Computed values

At the LAK with a full core hole on r2SCAN geometries level, an O atom (neighbours Ga at 1.75 Å (which has 3 O), Ga at 1.81 Å (4 O); 2.66 Å from the defect) at an O vacancy (charge +2; the missing O was bonded to 3 Ga; nearest metals Ga at 2.4 Å, Ga at 2.5 Å, Ga at 2.7 Å, Ga at 3.1 Å and Ga at 3.7 Å) in glassy Ga₂O₃ (spectral broadening 1 eV, measured ZnO peak used as the energy calibration standard) (remark: not checked against measurements; a learned potential made the glass; includes a lasting rearrangement of the glass) shows an O K-edge absorption intensity at the top of peak 1 of 3 (as a cross section) of 0.49 Mb, a σ_peak (O K-edge, 2nd of 3 peaks) of 0.63 Mb and a σ_abs at the 3rd of 3 O K-edge peaks of 0.95 Mb. According to r2SCAN with half a core hole, an O atom (neighbours Ga at 1.85 Å (which has 5 O), Ga at 1.98 Å (5 O), In at 2.23 Å (6 O)) in amorphous oxide of In and Ga in the atomic ratio 1:2 (no defects, quench #7, broadening = 1 eV, energy calibrated to expt. ZnO peak) (remark: not checked against measurements; a learned potential made the glass) has an O K-edge absorption intensity at the top of peak 1 of 5 (as a cross section) of 0.92 Mb, a σ_peak (O K-edge, 2nd of 5 peaks) of 0.97 Mb, a σ_abs at the 3rd of 5 O K-edge peaks of 0.74 Mb, an absolute height of the 4th of 5 oxygen K-edge XAS peaks of 0.74 Mb and an absolute height of the 5th of 5 oxygen K-edge XAS peaks of 0.49 Mb. At the r2SCAN with half a core hole level, an O atom (of a hydroxyl; neighbours Ga at 1.88 Å (which has 4 O), Ga at 1.88 Å (4 O); H at 1.015 Å; 1.01 Å from the defect) at interstitial H (charge +1; as a hydroxyl; nearest metals Ga at 2.4 Å, Ga at 2.6 Å, Zn at 2.6 Å, Ga at 2.6 Å and Zn at 3.2 Å) in amorphous Ga-Zn oxide (Ga:Zn = 2:1) (1 eV broadening, energy scale calibrated to ZnO's measured peak) (remark: not checked against measurements; a learned potential made the glass) shows an O K-edge absorption intensity at the top of peak 1 of 2 (as a cross section) of 1.12 Mb and a σ_peak (O K-edge, 2nd of 2 peaks) of 1.58 Mb. At the r2SCAN with half a core hole level, an O atom (neighbours Zn at 1.95 Å (which has 5 O), Zn at 1.98 Å (4 O), Zn at 1.99 Å (4 O), Zn at 2.02 Å (4 O)) in amorphous oxide of Ga and Zn in the atomic ratio 1:5 (no defects, quench #3, broadening = 1 eV, energy calibrated to expt. ZnO peak) (remark: not checked against measurements; a learned potential made the glass) shows an O K-edge absorption intensity at the top of peak 1 of 4 (as a cross section) of 1.01 Mb, a σ_peak (O K-edge, 2nd of 4 peaks) of 0.82 Mb, a σ_abs at the 3rd of 4 O K-edge peaks of 0.80 Mb and an absolute height of the 4th of 4 oxygen K-edge XAS peaks of 0.51 Mb. At the LAK with a full core hole on r2SCAN geometries level, an O atom (neighbours Zn at 1.96 Å (which has 4 O), Zn at 1.99 Å (4 O), In at 2.20 Å (5 O), In at 2.26 Å (6 O)) in amorphous oxide of In and Zn in the atomic ratio 1:2 (no defects, quench #2, broadening = 1 eV, energy calibrated to expt. ZnO peak) (remark: not checked against measurements; a learned potential made the glass) shows an O K-edge absorption intensity at the top of peak 1 of 3 (as a cross section) of 0.94 Mb, a σ_peak (O K-edge, 2nd of 3 peaks) of 0.54 Mb and a σ_abs at the 3rd of 3 O K-edge peaks of 0.40 Mb. According to r2SCAN with half a core hole, an O atom (of a hydroxyl; neighbours Ga at 1.90 Å (which has 4 O), Zn at 2.07 Å (5 O); H at 0.978 Å; 0.98 Å from the defect) at interstitial H (charge +1; as a hydroxyl; nearest metals Ga at 2.4 Å, Zn at 2.6 Å, Zn at 2.8 Å, Ga at 2.8 Å and In at 3.0 Å) in amorphous In-Ga-Zn oxide (In:Ga:Zn = 1:1:2) (1 eV broadening, energy scale calibrated to ZnO's measured peak) (remark: not checked against measurements; a learned potential made the glass) has an O K-edge XAS cross section at the maximum of the sole peak of 1.64 Mb. According to r2SCAN with a full core hole, an O atom (neighbours Ga at 1.87 Å (which has 4 O), Ga at 1.88 Å (5 O), In at 2.22 Å (6 O), Zn at 2.37 Å (4 O)) in amorphous InGaZnO4 of low density (5.24 g/cm³) (defect-free, quenched sample 6, 1 eV broadening, energy scale calibrated to ZnO's measured peak) (remark: not checked against measurements; a learned potential made the glass) has an O K-edge absorption intensity at the top of peak 1 of 3 (as a cross section) of 1.06 Mb, a σ_peak (O K-edge, 2nd of 3 peaks) of 0.95 Mb and a σ_abs at the 3rd of 3 O K-edge peaks of 1.21 Mb. At the LAK with a full core hole on r2SCAN geometries level, the mean spectrum of 8 random O atoms in amorphous oxide of Ga and Zn in the atomic ratio 1:2 (no defects, quench #4, broadening = 1 eV, energy calibrated to expt. ZnO peak) (remark: not checked against measurements; a learned potential made the glass) shows an O K-edge XAS cross section at the maximum of the sole peak of 1.02 Mb. According to r2SCAN with half a core hole, an O atom (neighbours Zn at 1.95 Å (which has 5 O), Zn at 1.97 Å (4 O), Zn at 2.09 Å (4 O), In at 2.12 Å (5 O)) in amorphous 1:4:1 indium-gallium-zinc oxide (no defects, quench #4, broadening = 1 eV, energy calibrated to expt. ZnO peak) (remark: not checked against measurements; a learned potential made the glass) has an O K-edge absorption intensity at the top of peak 1 of 3 (as a cross section) of 1.03 Mb, a σ_peak (O K-edge, 2nd of 3 peaks) of 0.99 Mb and a σ_abs at the 3rd of 3 O K-edge peaks of 0.65 Mb. At the r2SCAN with half a core hole level, an O atom (neighbours Ga at 1.86 Å (which has 5 O), Ga at 1.90 Å (5 O), In at 2.27 Å (6 O)) in amorphous In-Ga-Zn oxide (In:Ga:Zn = 3:2:1) (defect-free, quenched sample 8, 1 eV broadening, energy scale calibrated to ZnO's measured peak) (remark: not checked against measurements; a learned potential made the glass) shows an O K-edge absorption intensity at the top of peak 1 of 4 (as a cross section) of 0.80 Mb, a σ_peak (O K-edge, 2nd of 4 peaks) of 0.79 Mb, a σ_abs at the 3rd of 4 O K-edge peaks of 1.14 Mb and an absolute height of the 4th of 4 oxygen K-edge XAS peaks of 0.57 Mb. According to r2SCAN with half a core hole, an O atom (of a hydroxyl; neighbours Ga at 1.97 Å (which has 5 O), Ga at 1.99 Å (5 O), Zn at 2.37 Å (5 O); H at 0.990 Å; 0.99 Å from the defect) at interstitial H (charge +1; as a hydroxyl; nearest metals Ga at 2.3 Å, Ga at 2.5 Å, Ga at 2.5 Å, In at 2.6 Å and Zn at 3.0 Å) in amorphous 2:2:1 indium-gallium-zinc oxide (spectral broadening 1 eV, measured ZnO peak used as the energy calibration standard) (remark: not checked against measurements; a learned potential made the glass) has an O K-edge absorption intensity at the top of peak 1 of 4 (as a cross section) of 0.93 Mb, a σ_peak (O K-edge, 2nd of 4 peaks) of 1.30 Mb, a σ_abs at the 3rd of 4 O K-edge peaks of 0.99 Mb and an absolute height of the 4th of 4 oxygen K-edge XAS peaks of 0.55 Mb. According to LAK with a full core hole on r2SCAN geometries, an O atom (neighbours In at 2.11 Å (which has 5 O), In at 2.16 Å (5 O), In at 2.19 Å (6 O), Zn at 2.19 Å (5 O)) in amorphous 5:1:6 indium-gallium-zinc oxide (no defects, quench #5, broadening = 1 eV, energy calibrated to expt. ZnO peak) (remark: not checked against measurements; a learned potential made the glass) has an O K-edge absorption intensity at the top of peak 1 of 2 (as a cross section) of 1.30 Mb and a σ_peak (O K-edge, 2nd of 2 peaks) of 0.65 Mb. According to LAK with a full core hole on r2SCAN geometries, an O atom (neighbours Ga at 1.91 Å (which has 4 O), Zn at 1.96 Å (4 O), In at 2.24 Å (6 O), In at 2.33 Å (6 O); 2.3 Å from the defect) at an O vacancy (charge +2; the missing O was bonded to 1 In and 2 Ga; nearest metals In at 2.0 Å, Ga at 2.6 Å, Ga at 2.7 Å, Zn at 3.1 Å and Zn at 3.3 Å) in amorphous 2:1:1 indium-gallium-zinc oxide (spectral broadening 1 eV, measured ZnO peak used as the energy calibration standard) (remark: not checked against measurements; a learned potential made the glass) has an O K-edge absorption intensity at the top of peak 1 of 4 (as a cross section) of 0.80 Mb, a σ_peak (O K-edge, 2nd of 4 peaks) of 0.69 Mb, a σ_abs at the 3rd of 4 O K-edge peaks of 0.58 Mb and an absolute height of the 4th of 4 oxygen K-edge XAS peaks of 0.39 Mb. According to r2SCAN with half a core hole, an O atom (neighbours Zn at 1.90 Å (which has 4 O), Zn at 1.92 Å (5 O), In at 2.17 Å (6 O), Zn at 2.50 Å (5 O)) in amorphous 2:1:3 indium-gallium-zinc oxide (no defects, quench #1, broadening = 1 eV, energy calibrated to expt. ZnO peak) (remark: not checked against measurements; a learned potential made the glass) has an O K-edge absorption intensity at the top of peak 1 of 2 (as a cross section) of 0.74 Mb and a σ_peak (O K-edge, 2nd of 2 peaks) of 0.94 Mb. At the r2SCAN with a full core hole level, an O atom (neighbours Zn at 1.89 Å (which has 3 O), Zn at 1.99 Å (5 O), Zn at 2.00 Å (4 O), In at 2.23 Å (5 O)) in amorphous 1:3:6 indium-gallium-zinc oxide (no defects, quench #5, broadening = 1 eV, energy calibrated to expt. ZnO peak) (remark: not checked against measurements; a learned potential made the glass) shows an O K-edge absorption intensity at the top of peak 1 of 3 (as a cross section) of 0.77 Mb, a σ_peak (O K-edge, 2nd of 3 peaks) of 0.94 Mb and a σ_abs at the 3rd of 3 O K-edge peaks of 0.83 Mb. According to LAK with a full core hole on r2SCAN geometries, an O atom (neighbours Ga at 1.88 Å (which has 4 O), In at 2.06 Å (4 O), In at 2.23 Å (6 O); 1.68 Å from the defect) at an O vacancy (charge +2; the missing O was bonded to 1 In, 1 Ga and 1 Zn; nearest metals Ga at 1.9 Å, Zn at 2.0 Å, In at 2.6 Å, Ga at 3.3 Å and Ga at 3.3 Å) in amorphous 2:1:2 indium-gallium-zinc oxide (spectral broadening 1 eV, measured ZnO peak used as the energy calibration standard) (remark: not checked against measurements; a learned potential made the glass; includes a lasting rearrangement of the glass) has an O K-edge absorption intensity at the top of peak 1 of 2 (as a cross section) of 1.00 Mb and a σ_peak (O K-edge, 2nd of 2 peaks) of 0.59 Mb.